HfPdCu in I4mm, (110) surface, 9.5 Å film by HISS (remark: doubtful: it includes the strain energy of another functional's geometry) → surface formation energy 1.75 J/m²
RuB (100) surface in #71, slab thickness = 5.8 Å by r2SCAN+SOC (remark: doubtful: it includes the strain energy of another functional's geometry) → surface formation energy 2.72 J/m²
AgAl3 (100) surface in #129, slab thickness = 5.7 Å by DFT-HSE06 (remark: doubtful: it includes the strain energy of another functional's geometry) → surface formation energy 0.81 J/m²
rock-salt GaN (110) surface in #225, slab thickness = 10.5 Å by PET-OMAD-S (machine-learned potential) → surface formation energy 1.93 J/m²